DFT results

BeSrSbH [P3m1], neutral point defect Va_Sr, periodic cell with 72 atoms by r²SCAN → mean outward shift of the defect site's first shell of neighbours 0.040 Å, largest shift of a host atom 0.103 Å
CaZrFe4Si4 [P4/mmm], neutral Si vacancy (4-fold site), 40-atom cell by PBEsol → mean outward shift of the defect site's first shell of neighbours -0.203 Å, largest shift of a host atom 0.210 Å
indium(I) selenide [P63/mmc], neutral point defect Va_In, periodic cell with 24 atoms by r²SCAN → mean outward shift of the defect site's first shell of neighbours -0.121 Å, largest shift of a host atom 0.323 Å
AlGa5N6 [Pm], neutral point defect Va_N (site 6 of 6), periodic cell with 24 atoms by r²SCAN → mean outward shift of the defect site's first shell of neighbours -0.063 Å, largest shift of a host atom 0.097 Å
Ga3B2As5 [Imm2], neutral point defect Va_As (next to 2 B and 2 Ga), periodic cell with 50 atoms by r²SCAN → mean outward shift of the defect site's first shell of neighbours 0.008 Å, largest shift of a host atom 0.572 Å
UFe3B2 [P6/mmm], neutral B vacancy, 36-atom cell by PBEsol → mean outward shift of the defect site's first shell of neighbours 0.005 Å, largest shift of a host atom 0.062 Å
Mo3Cr2N5 [P-6m2], neutral N vacancy (next to 6 Cr), 40-atom cell by r²SCAN → mean outward shift of the defect site's first shell of neighbours 0.038 Å, largest shift of a host atom 0.174 Å
CsP2H3O6 [P-1], neutral point defect Va_O (site 2 of 6), periodic cell with 24 atoms by HSE06 → mean outward shift of the defect site's first shell of neighbours -1.046 Å, largest shift of a host atom 1.065 Å